DFT results

Formula & Symmetry & Theory & Highest polar longitudinal frequency [cm-1] \\
\hline
IrSb$_2$ & P2$_1$/c & r2SCAN meta-GGA & 234 \\
ordered Sr$_{0.375}$Ca$_{0.625}$Te & R$\bar{3}$m & r2SCAN and r2SCAN+rVV10 & 219 \\
MgFeO(BO3) & Pnma & r2SCAN+U and HSE06 & 1469 \\
beta-SrCN$_2$ & R$\bar{3}$m & r2SCAN meta-GGA & 2187 \\
SrMg$_3$SiN$_4$ & I4$_1$/a & r2SCAN meta-GGA & 861 \\
LaAgTiO$_4$ & P4/nmm & r2SCAN meta-GGA & 845 \\
NiMn$_2$SnO$_6$ & P1 & r2SCAN+U and HSE06 & 722 \\
IrP$_2$ & P2$_1$/c & r2SCAN meta-GGA & 484 \\
DyNbO4 & I41/a & r2SCAN meta-GGA & 830 \\
Y3Sc2Al3O12 & Ia-3d & r2SCAN meta-GGA & 827 \\
In2SnSe5 & P1 & r2SCAN and r2SCAN+rVV10 & 266 \\
Ba$_3$SiS$_5$ & Pnma & r2SCAN and r2SCAN+rVV10 & 577 \\
ScAlSe3 & Ama2, orthorhombic & r2SCAN and r2SCAN+rVV10 & 434 \\
CuMg(SO$_4$)$_2$ & P2$_1$/c & r2SCAN and HSE06 & 1295 \\
Ba$_3$Ag$_2$Te$_4$ & C2/m & r2SCAN and r2SCAN+rVV10 & 150 \\
CdCl2-type CdBr$_2$ & - & r2SCAN and r2SCAN+rVV10 & 183 \\
HgIn2Se4 & I-4 & r2SCAN and r2SCAN+rVV10 & 231 \\
PbSbF7 & P-1 & r2SCAN and r2SCAN+rVV10 & 696 \\
Lu$_6$UO$_{12}$ & R$\bar{3}$ & r2SCAN meta-GGA & 667 \\
KCa$_4$(BO$_3$)$_3$ & Ama2 & r2SCAN meta-GGA & 1376 \\
Cs$_2$Li$_{14}$Pb$_3$O$_{14}$ & Immm & r2SCAN meta-GGA & 679 \\
Rb$_4$B$_9$S$_9$ & P$\bar{1}$ & r2SCAN meta-GGA & 1018 \\
Ba$_4$AgAuO$_6$ & Cmcm & r2SCAN meta-GGA & 607 \\
BiF$_5$ & C2/c & r2SCAN and r2SCAN+rVV10 & 630 \\